DFT-r2SCAN run on Pt3Au (space group Pm-3m), Au-site Fe (Fe_Au), 1 in 8 finished: a-axis lattice constant = 3.973 Å, mean distance between the dopant and its 12 nearest neighbours = 2.755 Å, ΔV/V (per-atom volumes) = -0.913 %